Calculated properties

crystal, symmetry, case, functional, remark, surface formation energy [J/m²]
Si2C, I41/amd, "(110) facet, 4.6 Å thin film", GGA-PBEsol, doubtful: the reference from which the result counts may be unsound, 2.26
Fe3As, P63/mmc, "(0001) surface, 6.3 Å film", HSE03, doubtful: it includes the strain energy of another functional's geometry, 1.08
PbCdSnS3, P3m1, "(11-20) facet, 6.0 Å thin film", PBEsol+D3, doubtful: it includes the strain energy of another functional's geometry, 0.74
HgZn3Te4, Cm, "(010) facet, 6.5 Å thin film", BEEF-vdW, doubtful: it includes the strain energy of another functional's geometry, 0.25
TiAuAl, P-6m2, "(11-20) facet, 10.9 Å thin film", LDA, doubtful: it includes the strain energy of another functional's geometry, 1.96
SrAgCrTe3, P21/m, "(010) facet, 4.2 Å thin film", r²SCAN+rVV10, doubtful: it includes the strain energy of another functional's geometry, 0.50
La2Zr3Zn2, R3m, "(11-20) facet, 12.7 Å thin film", vdW-DF-cx, doubtful: it includes the strain energy of another functional's geometry, 1.53
ScZr2P, Cmcm, "(010) facet, 10.4 Å thin film", r²SCAN+SOC, -, 1.55
BaAl2Te4, P4/nbm, "(101) facet, 13.1 Å thin film", MACE-MPA-0 (machine-learned potential), -, 0.39
Sc8Ta, I4/mmm, "(001) surface, 6.7 Å film", HSE, doubtful: it includes the strain energy of another functional's geometry, 1.31
RhCoPt2, R-3m, "(11-20) facet, 4.0 Å thin film", HSEsol, doubtful: it includes the strain energy of another functional's geometry, 2.30
ZrTa2C3, I4/mmm, "(001) facet, 13.5 Å thin film", PET-OMAD-S (machine-learned potential), -, 1.82
HfTiB4, I-4m2, "(100) facet, 9.5 Å thin film", SCAN, doubtful: it includes the strain energy of another functional's geometry, 3.79
Ir2Rh, I4/mmm, "(101) surface, 10.5 Å film", WC, doubtful: it includes the strain energy of another functional's geometry, 2.98
CsLiCu2Br4, I222, "(010) facet, 12.5 Å thin film", r²SCAN, -, 0.10
Mg2Cd3Se2Te3, Imm2, "(010) facet, 8.9 Å thin film", HSE, -, 0.30
Sc3Cu, Pnma, "(010) facet, 8.7 Å thin film", r²SCAN, -, 1.52
CoCuSn2, P-3m1, "(10-10) facet, 10.3 Å thin film", r²SCAN, -, 1.17
Ta11Nb, Cmmm, "(010) facet, 20.9 Å thin film", SevenNet-l3i5 (machine-learned potential), -, 1.88
Zr2C, R-3m, "(11-20) facet, 8.3 Å thin film", LDA, doubtful: it includes the strain energy of another functional's geometry, 2.73
SrSnS3, R-3, "(11-20) surface, 13.6 Å film", HSE, -, 0.29
Pd7GaAs2, I4/mmm, "(100) surface, 3.9 Å film", r²SCAN+SOC, doubtful: it includes the strain energy of another functional's geometry, 1.16
SrVCoP2, I-4m2, "(100) facet, 3.8 Å thin film", r²SCAN, doubtful: it includes the strain energy of another functional's geometry, 1.19
NaMnCl3, R-3, "(10-11) surface, 10.8 Å film", HSE, -, 0.24